{"formula": "AgCuPdSn", "sg": "F-43m", "xc": "DFT (LDA)", "volume [Å³ per atom]": 15.5}